Calculated properties

Calculations on InAlO3 in R3m, no. 160 with RPBE yield a calculated largest energy gap near the Fermi level of 2.102 eV and a calculated electronic gap between occupied and empty levels of 2.102 eV. With DFT-PBEsol, we obtain for the (010) surface of LaYO3 (lanthanum yttrium oxide) in C2/m, no. 12 (5.7 Å thick film) an electron affinity χ of 1.45 eV.